Calculated properties

When TiSi₂ (Strukturbericht C54), (131) twin boundary, Ta on Ti site (substituting on the most open Ti site, one solute atom per 0.73 nm², with a the shortest axis and c the longest) is calculated with r²SCAN (remark: not checked against measurements), the segregation energy from substitutional solution in the TiSi₂ bulk (negative when the solute is bound) is 0.39 eV. We ran r²SCAN on Co replacing Ti at the Si-terminated 3C-SiC(111)/C54 TiSi₂(001) coincidence interface (substituting for Ti 1.5 Å from the interface plane, 1 solute per 0.59 nm², 3:7 surface-cell match, 10.7° rotation, SiC strained 1.6% and 1%, a < b < c setting) (remark: not checked against measurements; an idealized interface, with no sites tried inside the SiC; the solute relaxes over 1 Å off that site) and found that its segregation energy from substitutional solution in the TiSi₂ bulk (negative when the solute is bound) is -1.03 eV.